DFT results

Ga2TeSeS (Cc) was studied in r2SCAN+rVV10, where its mean atomic volume equals 26.5 Å^3/atom.